First-principles data

optB86b-vdW gives Y6AgAu3In2 (I4mm) (remark: doubtful: it includes the strain energy of another functional's geometry) an E_mix (ref. Y3Ag2In and Y3Au2In, both P4/mmm) of -2.299 meV atom⁻¹.